Calculated properties

HSE06 hybrid DFT predicts that a silver interstitial defect in corundum (Al2O3) (charge +2, spin 1/2, about Ci symmetry, nucleus: O with 4 Al at 1.89 to 2.13 Å and 1 Ag at 2.18 Å, 2.18 Å from the atom with the most spin, mean of 2 alike) has a principal ¹⁷O hyperfine value (smallest in size) of 6.30 MHz, a principal ¹⁷O hyperfine value (middle in size) of 6.54 MHz, a principal ¹⁷O hyperfine value (largest in size) of 7.57 MHz and a core-polarization part of the isotropic ¹⁷O hyperfine coupling of -1.01 MHz. HSE06 hybrid DFT gives the gallium-germanium pair (Ga_{Si}–Ge_{Si}) in quartz (SiO2) [No. 154] (charge +1, spin 1, about C1 symmetry, nucleus: O with 2 Si at 1.59 to 1.64 Å, 4.09 Å from the atom with the most spin) a principal ¹⁷O hyperfine value (smallest in size) of 2.12 MHz, a principal ¹⁷O hyperfine value (middle in size) of 2.17 MHz, a principal ¹⁷O hyperfine value (largest in size) of -23.2 MHz and a core-polarization part of the isotropic ¹⁷O hyperfine coupling of 6.93 MHz. HSE06 hybrid DFT gives La on Zr's site next to W on Hf's site in HfZrO4 [Pc] (polar orthorhombic phase, Hf and Zr in alternate (001) planes, charge 0, spin 1/2, about C1 symmetry, nucleus: O with 1 W at 1.98 Å, 2 Zr at 2.15 to 2.27 Å and 1 Hf at 2.38 Å, 1.98 Å from the atom with the most spin) a principal ¹⁷O hyperfine value (smallest in size) of 4.77 MHz, a principal ¹⁷O hyperfine value (middle in size) of 7.43 MHz, a principal ¹⁷O hyperfine value (largest in size) of -7.81 MHz and a core-polarization part of the isotropic ¹⁷O hyperfine coupling of 1.02 MHz. HSE06 hybrid DFT predicts that the magnesium-hydrogen pair (Mg_{Ti}–H_{i}) in tetragonal SrTiO3 [No. 140] (charge 0, spin 1/2, about C1 symmetry, nucleus: O with 1 H at 1.82 Å, 1 Ti at 1.86 Å, 1 Mg at 2.07 Å and 3 Sr at 2.71 to 2.92 Å, 2.76 Å from the atom with the most spin) (remark: this charge is never the stable one; some of the distortion may be the host's own) has a principal ¹⁷O hyperfine value (smallest in size) of -2.03 MHz, a principal ¹⁷O hyperfine value (middle in size) of -2.22 MHz, a principal ¹⁷O hyperfine value (largest in size) of -27.5 MHz and a core-polarization part of the isotropic ¹⁷O hyperfine coupling of 7.19 MHz. HSE06 hybrid DFT predicts that a ruthenium substitutional on zirconium in monoclinic ZrO2 (charge +1, spin 3/2, about C1 symmetry, nucleus: O with 1 Ru at 2.04 Å and 3 Zr at 2.21 to 2.51 Å, 2.04 Å from the atom with the most spin) has a principal ¹⁷O hyperfine value (smallest in size) of 3.18 MHz, a principal ¹⁷O hyperfine value (middle in size) of -5.92 MHz, a principal ¹⁷O hyperfine value (largest in size) of -8.36 MHz and a core-polarization part of the isotropic ¹⁷O hyperfine coupling of 4.08 MHz. HSE06 hybrid DFT gives C on O's site next to Sc on Hf's site in HfO2 [Pca21] (charge 0, spin 1/2, on the O site with 3 Hf at a mean 2.10 Å, about C1 symmetry, nucleus: O with 2 Hf at 2.00 to 2.05 Å and 1 Sc at 2.31 Å, 2.86 Å from the atom with the most spin) (remark: this charge is never the stable one; the electron may be partly the host's own) a principal ¹⁷O hyperfine value (smallest in size) of -4.64 MHz, a principal ¹⁷O hyperfine value (middle in size) of -4.78 MHz, a principal ¹⁷O hyperfine value (largest in size) of -16.2 MHz and a core-polarization part of the isotropic ¹⁷O hyperfine coupling of 2.91 MHz. HSE06 hybrid DFT predicts that a tin substitutional on yttrium in cubic Y2O3 [No. 206] (charge -2, spin 1/2, on the Y site with 6 O at a mean 2.28 Å, about C3 symmetry, nucleus: O with 3 Y at 2.16 to 2.26 Å, 2.84 Å from the atom with the most spin, mean of 3 alike) (remark: this charge is never the stable one) has a principal ¹⁷O hyperfine value (smallest in size) of -21.1 MHz, a principal ¹⁷O hyperfine value (middle in size) of -21.1 MHz, a principal ¹⁷O hyperfine value (largest in size) of -33.4 MHz and a core-polarization part of the isotropic ¹⁷O hyperfine coupling of 2.97 MHz. HSE06 hybrid DFT predicts that the oxygen-oxygen pair (O_{N}–O_{N}) in hexagonal BN (at the measured lattice, charge -1, spin 1/2, about C1 symmetry, nucleus: O with 2 B at 1.40 to 1.41 Å, part of the defect, 1.41 Å from the atom with the most spin) has a principal ¹⁷O hyperfine value (smallest in size) of 1.06 MHz, a principal ¹⁷O hyperfine value (middle in size) of 2.36 MHz, a principal ¹⁷O hyperfine value (largest in size) of -41.9 MHz and a core-polarization part of the isotropic ¹⁷O hyperfine coupling of 10.9 MHz. HSE06 hybrid DFT predicts that Hf on Ge's site in alpha-quartz GeO2 [P3121] (charge +1, spin 1/2, about C1 symmetry, nucleus: O with 1 Ge at 1.74 Å and 1 Hf at 1.90 Å, 3.05 Å from the atom with the most spin) has a principal ¹⁷O hyperfine value (smallest in size) of 2.97 MHz, a principal ¹⁷O hyperfine value (middle in size) of 3.45 MHz, a principal ¹⁷O hyperfine value (largest in size) of -25.5 MHz and a core-polarization part of the isotropic ¹⁷O hyperfine coupling of 8.29 MHz. HSE06 hybrid DFT predicts that a chromium substitutional on magnesium in MgO [No. 225] (charge +2, spin 1, about C2h symmetry, nucleus: O with 1 Cr at 1.92 Å and 5 Mg at 2.14 to 2.35 Å, 1.92 Å from the atom with the most spin, mean of 4 alike) has a principal ¹⁷O hyperfine value (smallest in size) of 4.60 MHz, a principal ¹⁷O hyperfine value (middle in size) of 4.81 MHz, a principal ¹⁷O hyperfine value (largest in size) of -6.90 MHz and a core-polarization part of the isotropic ¹⁷O hyperfine coupling of -1.16 MHz. HSE06 hybrid DFT predicts that the nitrogen-nitrogen pair (N_{O}–N_{O}) in InGaZnO4 [No. 10] (Ga and Zn ordered in rows, charge -1, spin 1/2, on the O site with 2 Ga and 2 Zn at a mean 2.03 Å and the O site with 2 Ga and 2 Zn at a mean 2.03 Å, about C1 symmetry, nucleus: O with 1 Ga at 1.84 Å and 2 Zn at 1.92 to 2.02 Å, 2.83 Å from the atom with the most spin) has a principal ¹⁷O hyperfine value (smallest in size) of -5.30 MHz, a principal ¹⁷O hyperfine value (middle in size) of -5.44 MHz, a principal ¹⁷O hyperfine value (largest in size) of -26.1 MHz and a core-polarization part of the isotropic ¹⁷O hyperfine coupling of 5.54 MHz. HSE06 hybrid DFT predicts that F on O's site next to F on O's site in rutile TiO2 [P42/mnm] (charge 0, spin 1, about C2 symmetry, nucleus: O with 3 Ti at 1.86 to 2.03 Å, 2.03 Å from the atom with the most spin, mean of 2 alike) has a principal ¹⁷O hyperfine value (smallest in size) of 0.37 MHz, a principal ¹⁷O hyperfine value (middle in size) of 3.74 MHz, a principal ¹⁷O hyperfine value (largest in size) of 4.37 MHz and a core-polarization part of the isotropic ¹⁷O hyperfine coupling of -0.48 MHz. HSE06 hybrid DFT gives the indium-sulfur pair (In_{Ga}–S_{O}) in beta-Ga2O3 [No. 12] (charge +1, spin 1/2, on the O site with 3 Ga at a mean 1.91 Å and the Ga site with 6 O at a mean 2.00 Å, about C1 symmetry, nucleus: O with 3 Ga at 1.89 to 2.09 Å, 2.39 Å from the atom with the most spin) (remark: this charge is never the stable one) a principal ¹⁷O hyperfine value (smallest in size) of -41.1 MHz, a principal ¹⁷O hyperfine value (middle in size) of -42.3 MHz, a principal ¹⁷O hyperfine value (largest in size) of -217 MHz and a core-polarization part of the isotropic ¹⁷O hyperfine coupling of 49.9 MHz. HSE06 hybrid DFT gives a rhenium substitutional on zinc in wurtzite ZnO (charge +3, spin 1, about C3v symmetry, nucleus: O with 4 Zn at 1.90 to 2.00 Å, 4.36 Å from the atom with the most spin, mean of 6 alike) a principal ¹⁷O hyperfine value (smallest in size) of -0.69 MHz, a principal ¹⁷O hyperfine value (middle in size) of -0.74 MHz, a principal ¹⁷O hyperfine value (largest in size) of -1.78 MHz and a core-polarization part of the isotropic ¹⁷O hyperfine coupling of 0.19 MHz. HSE06 hybrid DFT predicts that the fluorine-nitrogen pair (F_{O}–N_{O}) in zircon-type HfSiO4 (charge -1, spin 1/2, about Cs symmetry, nucleus: O with 1 Si at 1.66 Å and 2 Hf at 2.14 Å, 2.7 Å from the atom with the most spin) (remark: this charge is never the stable one) has a principal ¹⁷O hyperfine value (smallest in size) of -70.8 MHz, a principal ¹⁷O hyperfine value (middle in size) of -70.9 MHz, a principal ¹⁷O hyperfine value (largest in size) of -104 MHz and a core-polarization part of the isotropic ¹⁷O hyperfine coupling of 7.51 MHz.